Computed values

[PBE] Al5NbC6 [C2/m]: density of states N(E) averaged over approximately EF ± 0.4 eV = 0.486 states/eV per atom